amorphous TiO2 with 4.1 OH per 100 Å² of surface, bis(ethylcyclopentadienyl)ruthenium adsorbed on a full inhibitor layer of aniline (bound by aniline + OH* → C6H6N* + H2O; 2.7 per nm²), less one molecule per cell,, 1.46 nm² cell; r2SCAN+rVV10 (remark: one patch of a glass that a learned potential made); shortest distance from the molecule's C to the surface's Ti 3.26 Å; z-position of the precursor Ru relative to the top heavy atom of the undisturbed layer -1.0 Å; net Bader charge on the adsorbed molecule 0.00 e